compound; symmetry; functional; result
Lu3YO6; R-3; DFT (r2SCAN); electron effective mass 0.43 electron masses
rhombohedral Co₂In₂Ni; R3m; PBEsol+SOC; magnetic moment 0.57 μB per atom